Q: What does r²SCAN+rVV10 give for hydroxylated monoclinic HfO2(-111), with 2.3 terminal OH and 2.3 bridging OH per nm², after adsorbing 6.1 HF per nm² (1.31 nm² cell) (remark: a rebuilt layer, which a real surface needn't reach)?
A: The vacuum potential energy step change from the unmodified surface, relative to the deep-slab potential is 0.19 eV.